Crystal	Space group	Theory	Reflectance dip wavelength [nm]	R_min at the reflectivity dip [%]
Ga₂In₂Mg₅Pd	#127	DFT-r2SCAN	420	71
BaGa₂Mg₆	#123	DFT-r2SCAN	620	68
AlCrGe	#43	DFT-r2SCAN	620	47
AlN₂Ti	#123	DFT-r2SCAN	520	5
Sc6RuAs2	P-62m	DFT-r2SCAN	550	35
Yb2Au	Pnma	DFT-r2SCAN	720	55
BaSrGa2	P4/mmm	DFT-r2SCAN	630	58
In₄MgNi₂	#166	DFT-r2SCAN	570	53
BGe₂La₂Ru₂	#12	DFT-r2SCAN	730	42
ZrTe (zirconium monotelluride)	#129	r2SCAN+rVV10	420	34
Mo₂VW	#225	DFT-r2SCAN	390	52
AuInPtZr	#216	DFT-r2SCAN	410	41
ordered LaMg₀.₅Zn₁.₅Pt	#8	DFT-r2SCAN	740	51
Mo₅SnTa₆	#71	DFT-r2SCAN	440	53
PSZr	#129	DFT-r2SCAN	470	37
MoNiPt	#44	DFT-r2SCAN	600	61
Ni5AuAl6	Cmmm	DFT-r2SCAN	670	33
Fe2IrAl	F-43m	DFT-r2SCAN	430	44
CuInLiY	#216	DFT-r2SCAN	450	42
AuLaSnSr	#216	DFT-r2SCAN	720	48
IrNiRhZr	#47	DFT-r2SCAN	670	48
GeS₄Se₄V₄	#216	DFT-r2SCAN	630	25
Mg₃Rh₂Sr	#191	DFT-r2SCAN	440	49
Ga₂Rh₃Zr	#164	DFT-r2SCAN	490	41
LaMg8	I4/mmm	DFT-r2SCAN	420	68
Sc₆SnTe₅	#12	r2SCAN+rVV10	400	26
B₂ReTi₂	#127	DFT-r2SCAN	520	46
P₂S₃SbY₆	#12	DFT-r2SCAN	660	12
AgMnOTe	#129	DFT-r2SCAN	620	14
MgRh5Zn4	P4/mmm	DFT-r2SCAN	600	44
CdCuSm	#189	DFT-r2SCAN	700	49
AgAuTi₂	#99	DFT-r2SCAN	460	46